{"formula": "LaCd (110) (Pm-3m) deposited on calcium zirconate (100) (Pnma)", "xc": "r2SCAN+rVV10 with HSE06 band edges", "remark": "this method failed a lab check: a barrier's change between two metals on one substrate", "n-type barrier height [eV]": 0.554, "p-type barrier height [eV]": 5.08}
{"formula": "film of potassium hexachloropalladate(IV) (111) (Fm-3m) on magnesium fluoride (110) (P42/mnm)", "xc": "r2SCAN+rVV10", "interface separation energy [J/m²]": 0.305, "closest atomic contact across the interface [Å]": 2.74, "interfacial dipole energy [eV]": -0.522}
{"formula": "film of tin telluride (100) (Fm-3m) on Ga3PO7 (11-20) (R3m)", "xc": "r2SCAN+rVV10", "closest atomic contact across the interface [Å]": 2.14}
{"formula": "BaZrN2", "sg": "P4/nmm", "xc": "r2SCAN+rVV10", "calculated density [g/cm³]": 5.89, "decomposition energy (negative if stable) [meV per atom]": -135, "atomisation energy per atom [eV atom⁻¹]": 6.05}
{"formula": "film of dimolybdenum carbide (010) (Pbcn) on tantalum dioxide (100) (P42/mnm)", "xc": "r2SCAN+rVV10", "interface separation energy [J/m²]": 2.81, "closest atomic contact across the interface [Å]": 2.01}
{"formula": "strontium selenide (100) (Fm-3m) on lanthanum oxide (110) (Ia-3)", "xc": "r2SCAN+rVV10 with HSE06 band edges", "valence band offset E_v(SrSe) − E_v(La2O3) [eV]": 1.38, "conduction band offset E_c(SrSe) − E_c(La2O3) [eV]": -0.594}
{"formula": "film of cobalt distannide (101) (I4/mcm) on molybdenum (100) (Im-3m), fit 2", "xc": "r2SCAN+rVV10", "interface separation energy [J/m²]": 3.37, "closest atomic contact across the interface [Å]": 2.45, "contact potential difference (CPD) [eV]": 0.443}
{"formula": "film of gallium phosphide (110) (F-43m) on magnesium germanium phosphide (100) (I-42d)", "xc": "r2SCAN+rVV10", "interface separation energy [J/m²]": 0.976, "closest atomic contact across the interface [Å]": 2.20, "interfacial dipole energy [eV]": -0.00820}
{"formula": "SrGeSe2", "sg": "Pmc21", "xc": "HSE06 with spin-orbit coupling where it matters, at 300 K", "electron density-of-states effective mass (HSE06) [m_e]": 0.36}
{"formula": "Ni3Ge/SiGe (110) metal-semiconductor junction", "xc": "DFT (r2SCAN)", "energy per unit interface area [J/m²]": 0.681}
{"formula": "2D heterostructure WSeTe/ZrSeS", "xc": "HSE06 with r2SCAN's spin-orbit shift", "remark": "unreliable, as it has next to no gap", "computed band gap E_g of ZrSeS [eV]": 1.38, "computed band gap E_g of WSeTe [eV]": 1.49}
{"formula": "platinum silicide (011) (Pnma) deposited on germanium disulfide (001) (P21/c)", "xc": "r2SCAN+rVV10 with HSE06 band edges", "remark": "this method failed a lab check: a barrier's change between two metals on one substrate", "n-type barrier height [eV]": 1.78, "p-type barrier height [eV]": 1.68}
{"formula": "Au3Hf gate on a-ZrO2", "xc": "DFT (r2SCAN)", "remark": "a learned potential made the glass", "work function of the separated electrode [eV]": 4.07, "ideal work of separation with unrelaxed surfaces [J/m²]": 2.20}
{"formula": "film of palladium (111) (Fm-3m) on bismuth oxide (010) (P21/c), fit 3", "xc": "r2SCAN+rVV10", "closest atomic contact across the interface [Å]": 2.09, "interfacial dipole energy [eV]": 1.48}
{"formula": "AlInP2 (100) (P-4m2) [zincblende (110)] on lithium orthotantalate (001) (C2/c)", "xc": "r2SCAN+rVV10 with HSE06 band edges", "valence band offset E_v(AlInP2) − E_v(Li3TaO4) [eV]": 3.30, "conduction band offset E_c(AlInP2) − E_c(Li3TaO4) [eV]": -0.667}
{"formula": "MnNi2", "sg": "Immm", "case": "(130) surface", "xc": "DFT (r2SCAN)", "workfunction [eV]": 4.41}